Computed values

Compound  Symmetry  Case  Method  Remark  Result  experimental value
SnO2  Fd-3m  -  HSE12s  -  computed smallest direct gap 4.060 eV  SnO2 (P42/mnm): band gap = 3.5 eV (approximate)
Pt2V  I4_1/amd, tetragonal  -  r2SCAN  -  electronic density of states near the Fermi level (within about 0.4 eV) 0.867 states/eV per atom  -
AuSi4Sb2  C2/m, monoclinic  +1% (001) biaxial strain  PBEsol  -  volume 21 Å³ per atom  -
Zr2FeNi9  P4/mmm  -  PBEsol+DMFT  -  max. long-lived d moment (PM state) 2.730 μB; largest instantaneous d-shell magnetic moment 2.888 μB  -
Sc2Si4O11  P-1, triclinic  -  evGW@r²SCAN  -  computed E_gap 8.3 eV  -
Cd2Cu4MnMg  P4/mmm, tetragonal  -  r2SCAN  -  volume 15 Å³ per atom  -
Hf2ZrGeO8  Cmmm  -  r2SCAN  -  lattice parameter a 6.680 Å; b-axis lattice constant 6.686 Å; cell length c 6.303 Å; volumetric mass density 7.655 g/cc; average nearest-neighbor distance 1.984 Å  -
hafnon (HfSiO4)  -  -1% (001) biaxial strain  r²SCAN-L  -  elastic strain energy 3.270 meV/atom; average in-plane stress (σxx + σyy)/2 (tensile > 0) -4.431 GPa  -
RbBe4As2P  C2/m  -  HSE06  -  computed smallest direct gap 1.481 eV  -
C20H16Br2  P-1  at 6 GPa  rVV10  doubtful: the cell isn't fully relaxed  hole effective mass (harmonic mean over directions) 1.709 m_0  -
Al3Zn2  P-3m1, trigonal  -  PET-OMAD-S (machine-learned potential)  -  volume 17 Å³ per atom  -
orthorhombic BeSiN2  Pna2_1, orthorhombic  -0.5% (010) biaxial strain  PBEsol  -  hole effective mass (harmonic mean over directions) 0.778 m_0; elastic strain energy 0.762 meV/atom; average in-plane stress (σxx + σyy)/2 (tensile > 0) -2.746 GPa  -